Mn impurity at the (11-21) symmetric tilt boundary with [1-100] tilt axis in hexagonal close-packed Ru, area per solute atom of 0.84 nm²; RPBE (remark: the same calculation in r2SCAN missed its lab check); solute segregation energy to the lowest-energy site from a substitutional site in bulk Ru (negative if bound): -0.28 eV